| compound | space group | case | method | remark | result |
|---|---|---|---|---|---|
| monoclinic MgGeO2(OH)2 | Pm, monoclinic | - | DFT (r2SCAN) | - | volume per atom 8 Å³ per atom |
| hexagonal OsBe2 | P-62m, hexagonal | - | DFT (r2SCAN) | - | crystal density 12.02 g/cm3; energy relative to competing phases -6 meV/atom; E_coh 5.57 eV atom⁻¹; total DOS at the Fermi energy 0.04 per eV per atom |
| orthorhombic K2NiF5 | Cmc21, orthorhombic | - | r²SCAN+U | the magnetic order is undecided | largest atom-resolved magnetic moment 0.93 Bohr magnetons; saturation magnetic polarisation Js 0.09 T; E(lowest non-FM order) − E(FM) 0.0 meV per magnetic atom |
| orthorhombic V3RhB4 | Pmmm, orthorhombic | - | DFT-PBE | - | shear modulus of elasticity 158.1 GPa; elastic modulus (E) 396 GPa |
| hexagonal TaMnGe | P-62m, hexagonal | double counting: fixed, kelvin: 600 | PBEsol+DMFT at 600 K with a fixed double counting | - | share of the density of states projected onto magnetic ions at the poorer gap edge in dynamical mean-field theory (0 if there is no gap or a wide band sets it) 0.0 %; site-averaged persistent magnetic moment μ_Mn in DMFT 1.8 Bohr magnetons |
| hexagonal CsRbNi2I6 | P63/mmc, hexagonal | - | r²SCAN+rVV10 | - | volume per atom 35 Å³ per atom |
| orthorhombic BaHgSe2 | Pmc21, orthorhombic | - | r²SCAN+rVV10 | - | shear modulus of elasticity 17 GPa; elastic modulus (E) 45 GPa |
| monoclinic BaLuF5 | C2/c, monoclinic | - | DFT (r2SCAN) | - | magnetic moment per atom 0.0 μ_B/atom |